First-principles data

formula & space group & method & result \\
\hline
Sr$_{2}$La$_{6}$Cu$_{3}$IrO$_{16}$ & #12 & r2SCAN meta-GGA & electron effective mass along the b axis 1.5 m_0; m$_{e}$* (5° from [100]) 10 m_0 \\
Rb$_{2}$RaU$_{2}$O$_{7}$ & #139 & r²SCAN+U & conduction-band effective mass parallel to the ab plane 2.7 m_0 \\
Li2O & Pnma & r2SCAN meta-GGA & electron effective mass along the c axis 0.75 m_0; electron effective mass along the b axis 0.82 m_0; conduction-band effective mass along a 0.91 m_0 \\
MnCrO4 & Cmcm & r²SCAN+U & electron effective mass along the b axis 0.68 m_0; conduction-band effective mass along a 1.1 m_0; electron effective mass along the c axis 1.5 m_0 \\
CsLi$_{2}$ICl$_{2}$ & #11 & r²SCAN+rVV10 & electron effective mass along the b axis 0.39 m_0; electron effective mass m$_{e}$* at 9° to [10$\bar{1}$] 0.41 m_0; electron effective mass m$_{e}$* at 14° to [101] 0.45 m_0 \\
Ag$_2$CeRb$_2$S$_4$ & C2/m & r²SCAN+rVV10 & electron effective mass along the b axis 8.0 m_0 \\
C$_{26}$H$_{18}$I$_{2}$N$_{2}$Pd & #2 & r²SCAN+rVV10 & electron effective mass m$_{e}$* at 15° to [101] 3.0 m_0; electron effective mass m$_{e}$* at 7° to [10$\bar{1}$] 4.5 m_0; effective electron mass at 14° to the b* axis 5.3 m_0 \\
BaCo(SeO3)2 & Pnma & r²SCAN+U & conduction-band effective mass along a 2.4 m_0; electron effective mass along the b axis 3.8 m_0; electron effective mass along the c axis 4.0 m_0 \\